| Formula | Space group | Case | experiment | Theory | Remark | Result |
|---|---|---|---|---|---|---|
| CrPt2Cd | P4/mmm | - | - | HSE06 | - | E_form -0.45 eV per atom |
| orthorhombic TiGeO4 | Cmmm, orthorhombic | - | - | SevenNet-0 (machine-learned potential) | - | K0 190 GPa |
| triclinic CH3F2NOS | P-1, triclinic | +2% equibiaxial strain in (100), other strain components zero | - | HISS | - | calculated energy band gap 7.87 eV |
| Rh5Fe | P4/mmm | - | - | PBEsol | - | C33 403.0 GPa; C44 190.8 GPa; max. Γ phonon freq. (computed cell) 265.8 cm-1; maximum local spin moment 2.484 μ_B; Poisson's ratio νH in the Hill approximation 0.252; longitudinal wave velocity of the polycrystalline aggregate 6.255 km/s |
| ZrMnGe | I4/mmm | - | - | PBEsol | - | atomic volume 15.9 Å^3/atom |
| monoclinic HfCr2TiN2 | Pm, monoclinic | - | - | PBEsol | - | E_form -0.95 eV per atom |
| NaBrF | I4/mmm | - | - | B1WC | - | calculated direct gap Eg,dir 2.399 eV |
| CoNiPt2 | P-6m2 | - | - | LDA | - | net magnetization 0.82 Bohr magnetons per atom |
| ordered GeS1.5Te0.5 | - | sheet, +1.6% in-plane biaxial strain | - | LDA | - | calculated energy band gap 0.00 eV |
| ZnAl2O4 | I41/amd | on the lattice of ZnV2O4 | - | WC | - | calculated energy band gap 3.39 eV |
| monoclinic LiAs3O8 | C2/m, monoclinic | -1.5% (001) biaxial strain | - | GW (G0W0 from HSE06) | - | calculated direct gap Eg,dir 4.862 eV |
| monoclinic NaBiW2O8 (sodium bismuth double tungstate) | C2/m, monoclinic | - | - | HSE06 | - | E_form -1.99 eV per atom |
| orthorhombic Al4N2AsSb | Pmm2, orthorhombic | - | - | sX-LDA | - | average DOS within approximately ±0.2 eV of the Fermi level 0.182 states/eV per atom |
| ZrCdAl2 | P4/mmm | - | - | vdW-DF2 | without LO-TO splitting | maximum zone-center phonon frequency (no LO-TO splitting) 262 cm-1 |
| beta-SnSe | Cmcm | +2% uniaxial strain along [001] | unstrained SnSe (orthorhombic, Pnma): hole mass = 0.15 m_e (density-of-states) | mBJ | - | reciprocal of the direction-averaged inverse hole effective mass 0.128 m0 |
| Mg2Fe3Al | R-3m | - | - | LDA | - | net magnetization 0.74 Bohr magnetons per atom |
| cubic In2MnZnF6 | Fm-3m, cubic | - | - | r2SCAN | - | E_form -2.34 eV per atom |
| tetragonal Ag3TlGa2S6 | I-4, tetragonal | cell parameters taken from Ag3TlGa2Se6 | - | PBEsol | - | C44 27.62 GPa; Poisson's ratio νH in the Hill approximation 0.221; longitudinal wave velocity of the polycrystalline aggregate 3.496 km/s; polycrystalline transverse sound velocity 2.092 km/s; elastic-constant Debye temperature TD 233.8 K |
| V2S3Se | P3m1 | on the lattice of Cr2S3Se | - | PBEsol+DMFT | - | largest paramagnetic-state d-shell local moment at long times 0.422 μ_B; maximum equal-time d-shell moment 1.819 μ_B; ratio of the quasiparticle effective mass to the band mass 1.386 |
| tetragonal Mg2SnGeP4 | I-4, tetragonal | - | - | HSE06 | - | atomic volume 23.4 Å^3/atom |
| tetragonal ordered Hf0.75Zr0.25O2 | P-4m2, tetragonal | -2% (001) biaxial strain | - | r2SCAN | - | average in-plane stress (tensile positive) -13.13 GPa |
| orthorhombic La2Cu2AlGa5 | Amm2, orthorhombic | -1.2% [001] uniaxial strain | - | HSE06 | - | average DOS within approximately ±0.2 eV of the Fermi level 0.296 states/eV per atom; energy relative to the unstrained structure 0.788 meV atom⁻¹; uniaxial stress (+ tensile, − compressive) -1.114 GPa |
| monoclinic PdOF3 | C2/m, monoclinic | - | - | rVV10 | - | E_form -0.93 eV per atom |
| monoclinic C6H6INO | P21, monoclinic | at p = 1 GPa | - | r2SCAN+D3(BJ) | doubtful | electron effective mass 4.16 m0 |
| cubic Cu4MgCd3Bi4 | P-43m, cubic | - | - | PBEsol | - | average DOS within approximately ±0.4 eV of the Fermi level 0.314 states/eV per atom |
| rhombohedral Nb7Co6 | R-3m, rhombohedral | +0.5% [11-20] uniaxial strain | - | PET-OMat-S (machine-learned potential) | - | energy relative to the unstrained structure 0.244 meV atom⁻¹; uniaxial stress (+ tensile, − compressive) 1.104 GPa |
| LaPt | P63/mmc | - | - | PBEsol | - | atomic volume 25.7 Å^3/atom |
| cubic Ba2FeNbO6 (barium ferroniobate) | Fm-3m, cubic | - | - | HSEsol | - | net magnetization 0.50 Bohr magnetons per atom |
| Mg2HgCdSe4 | P3m1 | - | - | r2SCAN | - | electron effective mass 0.12 m0 |
| YGe3 | I4/mmm | - | - | r2SCAN | - | K0 64 GPa |
| CoPtAgCu | Pmm2 | - | - | SevenNet-0 (machine-learned potential) | - | atomic volume 14.3 Å^3/atom |
| orthorhombic WSn2 | Fddd, orthorhombic | - | - | r2SCAN | - | Voigt–Reuss–Hill shear modulus 80.00 GPa; Young's modulus (Voigt–Reuss–Hill average) 200.8 GPa; Poisson's ratio νH in the Hill approximation 0.255; longitudinal wave velocity of the polycrystalline aggregate 4.666 km/s; polycrystalline transverse sound velocity 2.677 km/s; elastic-constant Debye temperature TD 321.5 K |